Simulation summary

Y2InP (C2/m) by N12 -> volume 24.9 Å^3/atom
CaAg5 (P6/mmm) by PBEsol -> electronic density of states near the Fermi level (within about 0.2 eV) 0.392 states/eV per atom, Drude plasma energy ħω_p averaged over directions 6.975 eV, intraband plasma frequency ωp (E ∥ ab) 6.103 eV, ωp ∥ c 8.454 eV, directionally averaged resistivity–mean free path product 10.56 10⁻¹⁶ Ω m², resistivity–mean free path product in the basal plane 13.07 10⁻¹⁶ Ω m²
Sc₃Zr (I4/mmm) by MACE-MPA-0 (machine-learned potential) -> volume 23.7 Å^3/atom
Pd4Zn2AgSn (P4/mmm) by PBEsol -> electronic density of states near the Fermi level (within about 0.2 eV) 0.385 states/eV per atom, C11 247.6 GPa, C12 79.60 GPa, C13 139.6 GPa, C33 198.6 GPa, C44 52.40 GPa
GdScCu₂O₂Te₂ (P4mm) by PBEsol (remark: without LO-TO splitting) -> highest phonon wavenumber at q = 0 (without LO–TO splitting) 485 cm^-1
NbCu2 (Immm) by r2SCAN -> crystallographic density Dx 8.864 g/cc, average nearest-neighbor distance ⟨dNN⟩ 2.610 Å, a-axis lattice constant 2.633 Å, b-axis lattice constant 3.955 Å, unit cell dimension c 7.914 Å, average Cu-site bond length (12 nearest neighbors) 2.688 Å
CsRb2Na3P2 (R-3m) by PBEsol+D3(BJ) (remark: without LO-TO splitting) -> highest phonon wavenumber at q = 0 (without LO–TO splitting) 332 cm^-1
V₃C₂ (R3̄c) by PBEsol -> bulk modulus K 278 GPa
O (P42/mnm) by r²SCAN+D3(BJ) (remark: doubtful) -> a-axis lattice constant 4.558 Å, unit cell dimension c 3.457 Å, average nearest-neighbor distance ⟨dNN⟩ 1.206 Å
LaTi₂GaC (P4/mmm) by LDA -> net spin moment 0.04 μB per atom
Ca₂Ga₃Si (Cm) by r2SCAN -> ΔHf -0.49 eV per atom
AlBP₂ (P3m1), -1% uniaxial strain along [11-20] by PBEsol -> volume 15.7 Å^3/atom
Cs₄ZnSb₂ (R3̄m) by r2SCAN -> frequency of the lowest Γ-point optical mode (negative values denote imaginary frequencies) 20.58 cm^-1
BaCaTi₂O₆ (R3) by rigid-ion Morse (force field) -> volume 13.6 Å^3/atom
Li₂Sr₂PBi (P6̄m2) by r2SCAN -> volume 25.8 Å^3/atom
FeCo₂InGa₃ (C2/m) by r2SCAN (remark: doubtful) -> electronic density of states near the Fermi level (within about 0.4 eV) 0.400 states/eV per atom, spin polarization near the Fermi level -44.55 %, highest Γ-point phonon frequency of the simulation cell 313.6 cm^-1, maximum local spin moment 2.204 Bohr magnetons
NaPS₂ (C2/c) by r2SCAN -> volume 21.7 Å^3/atom
SrNbNO₂ (I4cm) by SevenNet-0 (machine-learned potential) -> ΔHf -2.22 eV per atom
Ba₄ZnCuO₆ (C2/m) by r2SCAN -> ΔHf -2.26 eV per atom
NaLiSn₂Br₆ (R3) by MS0 -> calculated electronic band gap 2.72 eV
TaNi₆In (P6̄m2) by SCAN+rVV10 -> volume 12.0 Å^3/atom
MgMoN₂ (P6₃/mmc), +2% uniaxial strain along [0001] by r2SCAN -> ⟨ε⊥⟩ -0.217 %
KInO₂ (R3m), on the lattice of KScO2 by RS-DDH -> calculated smallest valence-to-conduction band gap at the same k-point 4.925 eV
ZrNbGe2Sb2 (P4mm) by PET-MAD-S 1.6 (machine-learned potential) -> ΔHf -0.51 eV per atom
Nb₂Ag (C2/m) by r2SCAN -> electronic density of states near the Fermi level (within about 0.4 eV) 0.655 states/eV per atom, highest Γ-point phonon frequency of the simulation cell 242.5 cm^-1
MgHg2Zn2Se5 (Imm2) by PBEsol (remark: doubtful: the gap is so narrow that the bands may be inverted) -> mh* (harmonic average over directions) 0.091 m_0
Ca2AgSb (Fm-3m) by r2SCAN -> frequency of the lowest Γ-point optical mode (negative values denote imaginary frequencies) 62.64 cm^-1
Au2AgZn (P4/mmm), at 12 GPa by HSE06 (remark: without LO-TO splitting) -> highest phonon wavenumber at q = 0 (without LO–TO splitting) 201 cm^-1
Mg₄ZnO₅ (I4/m) by r2SCAN -> electron effective mass m* 0.35 m_0
Sr3Si5 (P-62m) by HSE06 -> bulk modulus K 48 GPa
Sr₂MoWO₈ (I4̄) by r²SCANh (remark: doubtful: it includes the strain energy of another functional's geometry) -> enthalpy of mixing ΔH_mix from the I41/a end members SrWO₄ and SrMoO₄ 0.150 meV/atom
InGa₂BSb₄ (Pm) by MACE-MPA-0 (machine-learned potential) -> ΔHf 0.10 eV per atom